DFT results

MoGeSi [I4mm, #107], +3% equibiaxial strain in (001)
functional: RPBE
remark: doubtful
density of states within about 0.2 eV of the Fermi level: 0.118 states/eV per atom

KCu4Se3 [P4/mmm, #123]
functional: r2SCAN
lattice constant a: 3.969 Å
lattice constant c: 9.860 Å
density: 5.667 g/cm³
mean distance to the nearest neighbour: 2.557 Å
shortest distance from Cu to its first shell of neighbours: 2.415 Å
longest distance from Cu to its first shell of neighbours: 2.807 Å
experiment: a = 4.019, c = 9.72 Å

HfZr2TiO8 [C222]
functional: GW (G₀W₀@PBE)
computed smallest direct gap: 4.803 eV

Ge2Si3 [R3m, #160], shear strain of +2.4% between the [11-20] and [0001] directions
functional: PBE
mean distance to the nearest neighbour: 2.397 Å
shortest distance from Ge to its first shell of neighbours: 2.407 Å
longest distance from Ge to its first shell of neighbours: 2.429 Å